Simulation summary

At the r²SCAN+rVV10 level, HCOOH adsorbed on methylated amorphous SiO2 (a model of SiOCH), with 2.8 Si-CH3 and 1.4 OH per nm² (1.45 nm² cell) (remark: one patch of a glass that a learned potential made; the slab may have a lower form) shows a change in the cell's dipole moment on adsorption (positive if its positive end points outward) of -0.09 e Å, a zero-point correction to the adsorption energy of 0.06 eV and a harmonic entropy of adsorption (250 °C, 1 bar) of -159 J/(mol K).
At the r²SCAN+rVV10 level, dimethylbis(methylcyclopentadienyl)hafnium adsorbed on β-Si3N4(0001) with 6.0 OH and 6.0 NH per nm² (1.50 nm² cell) (remark: the slab has a lower form) shows a change in the cell's dipole moment on adsorption (positive if its positive end points outward) of 0.50 e Å, a zero-point correction to the adsorption energy of 0.03 eV and a harmonic entropy of adsorption (250 °C, 1 bar) of -193 J/(mol K).